{"formula": "BiSbSe3(010) surface", "sg": "Cc", "case": "11.2 Å film", "xc": "HSE06@PBE", "calculated band gap Eg [eV]": 1.5}
{"formula": "SnPbS2(110) surface", "sg": "P4/mmm", "case": "5.9 Å film", "xc": "GGA-PBEsol", "calculated smallest valence-to-conduction band gap at the same k-point [eV]": 1.288}
{"formula": "ilmenite CdSnO3", "xc": "MACE-MPA-0 (machine-learned potential)", "average volume per atom [A^3/atom]": 14}
{"formula": "AlGa3Te2SeS", "case": "nanosheet", "xc": "DFT-LDA", "remark": "doubtful: it includes the strain energy of another functional's geometry", "ΔEf [eV per atom]": -0.4}